Compound & Symmetry & Method & Result \\
\hline
RbTi2SbO6 & C2/c & r2SCAN & electrons per atom (filled shells, Sb 5p) 1.5; band centre from the valence band top (filled shells, Sb 5p) -3.38 eV; electrons per atom (filled shells, O 2p) 4.9; band centre from the valence band top (filled shells, O 2p) -2.56 eV \\
K$_{3}$Tl$_{3}$ZnF$_{8}$ & R-3m, #166 & r2SCAN & electrons per atom (filled shells, K 3p) 6.0; band centre from the valence band top (filled shells, K 3p) -11.12 eV; electrons per atom (filled shells, Tl 6s) 1.8; band centre from the valence band top (filled shells, Tl 6s) -2.47 eV; electrons per atom (filled shells, Tl 6p) 0.5; band centre from the valence band top (filled shells, Tl 6p) -2.79 eV \\
Hf$_{2}$PdZn & P4/mmm, #123 & r2SCAN & electrons per atom (filled shells, Hf 5d) 3.2; band centre from the Fermi level (filled shells, Hf 5d) -2.41 eV; electrons per atom (filled shells, Pd 4d) 9.1; band centre from the Fermi level (filled shells, Pd 4d) -4.13 eV; electrons per atom (filled shells, Zn 3d) 9.9; band centre from the Fermi level (filled shells, Zn 3d) -7.60 eV \\
NbNiRhCu & I-4m2, #119 & r2SCAN & electrons per atom (filled shells, Nb 4d) 4.3; band centre from the Fermi level (filled shells, Nb 4d) -3.04 eV; electrons per atom (filled shells, Ni 3d) 8.8; band centre from the Fermi level (filled shells, Ni 3d) -1.99 eV; electrons per atom (filled shells, Rh 4d) 8.3; band centre from the Fermi level (filled shells, Rh 4d) -3.05 eV \\
MnInWO$_{6}$ & P4$_{2}$nm, #102 & r2SCAN+U & electrons per atom (filled shells, W 5d) 2.9; band centre from the valence band top (filled shells, W 5d) -5.46 eV; electrons per atom (filled shells, O 2p) 4.9; band centre from the valence band top (filled shells, O 2p) -3.73 eV \\
La$_{4}$Ni$_{3}$Rh & Pmm2, #25 & r2SCAN & electrons per atom (filled shells, Rh 4d) 8.4; band centre from the Fermi level (filled shells, Rh 4d) -2.42 eV \\
BiCmS$_{3}$ & Pnma, #62 & r2SCAN & electrons per atom (filled shells, Bi 6s) 1.9; band centre from the valence band top (filled shells, Bi 6s) -10.09 eV; electrons per atom (filled shells, Bi 6p) 2.1; electrons per atom (filled shells, Cm 6d) 1.9; electrons per atom (filled shells, Cm 5f) 7.1; band centre from the valence band top (filled shells, Cm 5f) -2.35 eV \\
Ac$_{4}$Bi$_{2}$N$_{2}$S & C2/m, #12 & r2SCAN+rVV10 & electrons per atom (filled shells, Ac 5f) 0.4; band centre from the Fermi level (filled shells, Ac 5f) -2.69 eV; electrons per atom (filled shells, N 2p) 3.8; band centre from the Fermi level (filled shells, N 2p) -2.06 eV; electrons per atom (filled shells, S 3p) 4.4; band centre from the Fermi level (filled shells, S 3p) -3.93 eV \\
LiUSn$_{2}$S$_{5}$ & Cmc2$_{1}$, #36 & r2SCAN+rVV10 & electrons per atom (filled shells, U 6d) 2.6; electrons per atom (filled shells, U 5f) 2.8; band centre from the valence band top (filled shells, U 5f) -1.74 eV; electrons per atom (filled shells, Sn 5s) 1.8; band centre from the valence band top (filled shells, Sn 5s) -5.55 eV; electrons per atom (filled shells, Sn 5p) 1.6 \\
Li$_{2}$Mn$_{3}$O$_{7}$ & P-1, #2 & r2SCAN+U & electrons per atom (filled shells, Mn 3d) 4.8; band centre from the valence band top (filled shells, Mn 3d) -4.02 eV; electrons per atom (filled shells, O 2p) 5.0; band centre from the valence band top (filled shells, O 2p) -2.97 eV \\
ZrCoRhGa & F-43m, #216 & r2SCAN & electrons per atom (filled shells, Zr 4d) 3.1; band centre from the Fermi level (filled shells, Zr 4d) -2.89 eV; electrons per atom (filled shells, Co 3d) 7.8; band centre from the Fermi level (filled shells, Co 3d) -2.17 eV; electrons per atom (filled shells, Rh 4d) 8.3; band centre from the Fermi level (filled shells, Rh 4d) -3.05 eV \\
Ag$_{4}$MgMo$_{2}$Te$_{8}$O$_{24}$ & P1, #1 & r2SCAN+U & electrons per atom (filled shells, Te 5p) 1.9; band centre from the valence band top (filled shells, Te 5p) -5.15 eV; electrons per atom (filled shells, O 2p) 5.0; band centre from the valence band top (filled shells, O 2p) -3.72 eV \\
KBa$_{2}$LaF$_{8}$ & I-4m2, #119 & r2SCAN & electrons per atom (filled shells, La 4f) 0.2; band centre from the valence band top (filled shells, La 4f) -0.65 eV; electrons per atom (filled shells, F 2p) 5.7; band centre from the valence band top (filled shells, F 2p) -0.74 eV \\
La$_{6}$Zn$_{5}$Ga & Cmmm, #65 & r2SCAN & electrons per atom (filled shells, La 5d) 2.6; band centre from the Fermi level (filled shells, La 5d) -1.60 eV; electrons per atom (filled shells, La 4f) 0.2; band centre from the Fermi level (filled shells, La 4f) -0.95 eV; electrons per atom (filled shells, Zn 3d) 9.9; band centre from the Fermi level (filled shells, Zn 3d) -7.20 eV \\
Y2Co3AlGe4 & P-4m2 & r2SCAN & electrons per atom (filled shells, Ge 4s) 1.3; band centre from the Fermi level (filled shells, Ge 4s) -9.26 eV; electrons per atom (filled shells, Ge 4p) 3.0; band centre from the Fermi level (filled shells, Ge 4p) -3.60 eV \\
ZnSeO$_{3}$·H$_{2}$O & P2$_{1}$/c, #14 & r2SCAN+rVV10 & electrons per atom (filled shells, Zn 3d) 9.9; band centre from the valence band top (filled shells, Zn 3d) -4.09 eV; electrons per atom (filled shells, H 1s) 0.4; band centre from the valence band top (filled shells, H 1s) -7.28 eV; electrons per atom (filled shells, Se 4p) 2.1; band centre from the valence band top (filled shells, Se 4p) -4.74 eV \\
TaFe$_{2}$Pd$_{9}$ & P4/mmm, #123 & r2SCAN & electrons per atom (filled shells, Ta 5d) 3.6; band centre from the Fermi level (filled shells, Ta 5d) -3.55 eV; electrons per atom (filled shells, Fe 3d) 6.3; band centre from the Fermi level (filled shells, Fe 3d) -4.16 eV; electrons per atom (filled shells, Pd 4d) 9.3; band centre from the Fermi level (filled shells, Pd 4d) -3.08 eV \\
Ca3SiO & Imma & r2SCAN & electrons per atom (filled shells, Si 3p) 4.4; band centre from the valence band top (filled shells, Si 3p) -1.48 eV; electrons per atom (filled shells, O 2p) 5.4; band centre from the valence band top (filled shells, O 2p) -4.98 eV \\
Hf$_{2}$WMn$_{3}$ & R-3m, #166 & r2SCAN & electrons per atom (filled shells, Hf 5d) 3.1; band centre from the Fermi level (filled shells, Hf 5d) -1.96 eV; electrons per atom (filled shells, W 5d) 5.1; band centre from the Fermi level (filled shells, W 5d) -2.59 eV; electrons per atom (filled shells, Mn 3d) 5.8; band centre from the Fermi level (filled shells, Mn 3d) -1.88 eV \\
Sr2PtAs2 & C2/m & r2SCAN+rVV10 & electrons per atom (filled shells, Pt 5d) 9.1; band centre from the Fermi level (filled shells, Pt 5d) -3.28 eV; electrons per atom (filled shells, As 4s) 1.7; band centre from the Fermi level (filled shells, As 4s) -10.71 eV; electrons per atom (filled shells, As 4p) 4.3; band centre from the Fermi level (filled shells, As 4p) -2.54 eV \\
LaGa$_{2}$Ge & P4/mmm, #123 & r2SCAN & electrons per atom (filled shells, Ga 4p) 1.8; band centre from the Fermi level (filled shells, Ga 4p) -3.06 eV; electrons per atom (filled shells, Ge 4s) 1.4; band centre from the Fermi level (filled shells, Ge 4s) -7.89 eV; electrons per atom (filled shells, Ge 4p) 2.5; band centre from the Fermi level (filled shells, Ge 4p) -2.47 eV \\
MnO$_6$Pb$_2$W & Fm$\bar{3}$m, #225 & r2SCAN+U & electrons per atom (filled shells, Pb 6s) 1.9; band centre from the valence band top (filled shells, Pb 6s) -7.36 eV; electrons per atom (filled shells, Pb 6p) 0.8; band centre from the valence band top (filled shells, Pb 6p) -4.55 eV; electrons per atom (filled shells, Mn 3d) 5.2; band centre from the valence band top (filled shells, Mn 3d) -2.10 eV \\
CuNiTeO$_{6}$ & P4$_{2}$nm, #102 & r2SCAN+U & electrons per atom (filled shells, Cu 3d) 8.9; band centre from the Fermi level (filled shells, Cu 3d) -4.85 eV; electrons per atom (filled shells, Ni 3d) 8.0; band centre from the Fermi level (filled shells, Ni 3d) -3.52 eV; electrons per atom (filled shells, Te 5s) 0.7; band centre from the Fermi level (filled shells, Te 5s) -10.18 eV \\
LaRhGa$_{2}$ & P2$_{1}$/m, #11 & r2SCAN & electrons per atom (filled shells, Ga 4s) 1.1; band centre from the Fermi level (filled shells, Ga 4s) -6.68 eV; electrons per atom (filled shells, Ga 4p) 2.0; band centre from the Fermi level (filled shells, Ga 4p) -2.88 eV \\